Calculated properties

InGa4AsSb4 in R3m by DFT-PBEsol => calculated bandgap energy 0.00 eV
NdS in Fm-3m by DFT (r2SCAN) => mean density of states in a window of roughly ±0.2 eV centred on EF 1.152 states/eV per atom, ⟨vF⟩ 2.404 10⁵ m/s, near-EF spin polarization 73.61 %, largest atomic spin magnetic moment 3.313 μ_B
Co3NiCu3Zn in P-6m2, at 8 GPa by DFT-PBEsol => lattice parameter a 4.914 Å, c-axis length 4.085 Å, mass per unit volume 9.553 g/cm³, mean nearest-neighbour distance 2.436 Å, min. Cu–1NN distance 2.428 Å, d_max from Cu to its first coordination shell 2.497 Å
Fe2CoPt3Ni2 in Pmm2 by AM05 => calculated bandgap energy 0.00 eV
trigonal GaInSbCl in P3m1, at 1 GPa by rev-vdW-DF2 => atomic volume 27.5 Å³/atom
monoclinic FeAgS2O8 in C2/m by DFT-PBE (remark: doubtful: the gap is so narrow that the bands may be crossed or inverted) => calculated bandgap energy 0.13 eV
orthorhombic NbZr2O6 in Immm by DFT-PBEsol => atomic volume 10.6 Å³/atom
W2Rh3Co3 in Amm2, +3% uniaxial strain along [001], other dimensions held by DFT-PBEsol => mean nearest-neighbour distance 2.585 Å, min. Co–1NN distance 2.559 Å, d_max from Co to its first coordination shell 2.818 Å
rhombohedral InAuNCl in R3m by LAK (remark: doubtful) => mean density of states in a window of roughly ±0.2 eV centred on EF 0.071 states/eV per atom
MnGeO3 in R3c, at 2.5 GPa by DFT (r2SCAN) (remark: not the ground state) => ΔV/V -1.192 %
trigonal SnLi2F6 in P-31m, [11-20] axis strained uniaxially by +0.5% by SevenNet-0 (machine-learned potential) => strain energy per atom 0.065 meV atom⁻¹, uniaxial stress (tension positive) 0.368 GPa
trigonal Cd2MgTe3 in P3m1, [11-20] axis strained uniaxially by -2.4% by HSE06@PBE => calculated direct gap Eg,dir 1.724 eV
orthorhombic SnTiSrBaO6 in Pmmm by DFT-PBEsol => atomic volume 13.0 Å³/atom
Zr5CN4 in C2/m, +3% biaxial strain in the (100) plane, other dimensions held by DFT-PBEsol => mean density of states in a window of roughly ±0.2 eV centred on EF 0.309 states/eV per atom, strain energy per atom 38.59 meV atom⁻¹, avg. in-plane stress (+ = tension) 16.28 GPa
triclinic ordered K0.5Na0.5GaO2 in P-1 by SevenNet-0 (machine-learned potential) => formation energy per atom -1.75 eV/atom
monoclinic V2PAsS6 in Cm by PBE+D3(BJ) => mean density of states in a window of roughly ±0.2 eV centred on EF 0.511 states/eV per atom, near-EF spin polarization 99.85 %, largest atomic spin magnetic moment 1.807 μ_B